Task: estimate the r2SCAN + spin-orbit coupling result for mobile electrons in trigonal B2 F1 O4 Sb1 (P32, No. 145).
Answer: thermopower S with 1e+18 carriers/cm³ at 300 K -668 μV/K, thermopower S with 1e+19 carriers/cm³ at 300 K -470 μV/K, thermopower S with 1e+20 carriers/cm³ at 300 K -274 μV/K and thermopower S with 1e+21 carriers/cm³ at 300 K -99 μV/K

Task: estimate the HSE06 + spin-orbit coupling result for mobile electrons in sulvanite Cu3NbSe4.
Answer: thermopower S with 1e+18 carriers/cm³ at 300 K -603 μV/K, thermopower S with 1e+19 carriers/cm³ at 300 K -406 μV/K, thermopower S with 1e+20 carriers/cm³ at 300 K -214 μV/K and thermopower S with 1e+21 carriers/cm³ at 300 K -71 μV/K

Task: estimate the HSE06 + spin-orbit coupling result for mobile holes (h⁺) in trigonal O6 Si1 Sr1 Te1 (P312, No. 149) (remark: The holes are so heavy that they may hop rather than move in bands, which the calculation assumes).
Answer: thermopower S with 1e+18 carriers/cm³ at 300 K 839 μV/K, thermopower S with 1e+19 carriers/cm³ at 300 K 641 μV/K, thermopower S with 1e+20 carriers/cm³ at 300 K 443 μV/K and thermopower S with 1e+21 carriers/cm³ at 300 K 245 μV/K

Q: What does HSE06 + spin-orbit coupling give for holes in L-SbOF (Pnma)?
A: The thermopower S with 1e+18 carriers/cm³ at 300 K is 533 μV/K, the thermopower S with 1e+19 carriers/cm³ at 300 K is 336 μV/K, the thermopower S with 1e+20 carriers/cm³ at 300 K is 150 μV/K and the thermopower S with 1e+21 carriers/cm³ at 300 K is 37 μV/K.

Q: What does HSE06 + spin-orbit coupling give for mobile holes (h⁺) in orthorhombic Ca2 O4 Pt1 (Pbam, No. 55)?
A: The thermopower S with 1e+18 carriers/cm³ at 300 K is 641 μV/K, the thermopower S with 1e+19 carriers/cm³ at 300 K is 443 μV/K, the thermopower S with 1e+20 carriers/cm³ at 300 K is 254 μV/K and the thermopower S with 1e+21 carriers/cm³ at 300 K is 100 μV/K.

Q: What does HSE06 + spin-orbit coupling give for mobile electrons in monoclinic Ge1 Pt1 S3 (C2/m, No. 12)?
A: The thermopower S with 1e+18 carriers/cm³ at 300 K is -369 μV/K, the thermopower S with 1e+19 carriers/cm³ at 300 K is -181 μV/K and the thermopower S with 1e+20 carriers/cm³ at 300 K is -54 μV/K.

Task: estimate the r2SCAN + spin-orbit coupling result for mobile electrons in monoclinic Ga2 Mg1 O6 Te1 (C2/c, No. 15).
Answer: thermopower S with 1e+18 carriers/cm³ at 300 K -541 μV/K, thermopower S with 1e+19 carriers/cm³ at 300 K -343 μV/K, thermopower S with 1e+20 carriers/cm³ at 300 K -156 μV/K and thermopower S with 1e+21 carriers/cm³ at 300 K -40 μV/K

Task: estimate the r2SCAN + spin-orbit coupling result for mobile electrons in orthorhombic Ga1 Te3 Y1 (Ama2, No. 40) (remark: The undoped crystal's own electrons and holes change the coefficient by 10 μV/K or more up to 10¹⁸ per cm³ at 600 K and up to 10¹⁹ at 900 K, and the second set's often at heavier doping and lower temperature too. Those values hang on the gap, and on giving electrons and holes the same relaxation time. r2SCAN usually makes a gap too narrow. HSE06 gives these bands a gap of 0.84 eV).
Answer: thermopower S with 1e+18 carriers/cm³ at 300 K -355 μV/K, thermopower S with 1e+19 carriers/cm³ at 300 K -170 μV/K, thermopower S with 1e+20 carriers/cm³ at 300 K -54 μV/K and thermopower S with 1e+21 carriers/cm³ at 300 K -31 μV/K

Task: estimate the HSE06 + spin-orbit coupling result for mobile holes (h⁺) in tetragonal Ba4 Ca1 F10 (I4/m, No. 87) (remark: The holes are so heavy that they may hop rather than move in bands, which the calculation assumes).
Answer: thermopower S with 1e+18 carriers/cm³ at 300 K 816 μV/K, thermopower S with 1e+19 carriers/cm³ at 300 K 618 μV/K, thermopower S with 1e+20 carriers/cm³ at 300 K 419 μV/K and thermopower S with 1e+21 carriers/cm³ at 300 K 220 μV/K

Task: estimate the HSE06 + spin-orbit coupling result for mobile electrons in cubic Mg4 N12 P6 Te1 (I-43m, No. 217).
Answer: thermopower S with 1e+18 carriers/cm³ at 300 K -402 μV/K, thermopower S with 1e+19 carriers/cm³ at 300 K -217 μV/K, thermopower S with 1e+20 carriers/cm³ at 300 K -107 μV/K and thermopower S with 1e+21 carriers/cm³ at 300 K -40 μV/K

Q: What does HSE06 + spin-orbit coupling give for mobile holes (h⁺) in triclinic Ba2 S1 Se3 (P1, No. 1)?
A: The thermopower S with 1e+18 carriers/cm³ at 300 K is 578 μV/K, the thermopower S with 1e+19 carriers/cm³ at 300 K is 381 μV/K, the thermopower S with 1e+20 carriers/cm³ at 300 K is 190 μV/K and the thermopower S with 1e+21 carriers/cm³ at 300 K is 41 μV/K.

Q: What does HSE06 + spin-orbit coupling give for mobile holes (h⁺) in hexagonal F1 S1 Y1 (P63/mmc, No. 194)?
A: The thermopower S with 1e+18 carriers/cm³ at 300 K is 497 μV/K, the thermopower S with 1e+19 carriers/cm³ at 300 K is 305 μV/K, the thermopower S with 1e+20 carriers/cm³ at 300 K is 155 μV/K and the thermopower S with 1e+21 carriers/cm³ at 300 K is 46 μV/K.